V_O near the a-ZrO$_{2}$/a-SiO$_{2}$ interface (1.2 Å deep in a-ZrO$_{2}$, measured from interface 1) was studied in TASK (remark: one site in one model; one charge is only metastable; the glass itself may hold the carrier; the defect moves or rebonds away from this site; a lower structure may be missing; the same calculation in HSE06 missed its lab check), where its transition level above valence band of amorphous ZrO2 (+2/+1) equals 4.77 eV.

interstitial O near the interface of amorphous ZrO2 on amorphous Al2O3 (1.5 Å into the amorphous Al2O3 from interface 1, bonded to 1 Al + 3 Zr at charge +2, bonded to 3 Al + 1 Zr at charge -2) was studied in r²SCAN (remark: one site in one model; a metastable level in HSE06; not converged with the cell's size; the same calculation in HSE06 missed its lab check), where its transition level above valence band of amorphous ZrO2 (0/-1) equals 1.46 eV.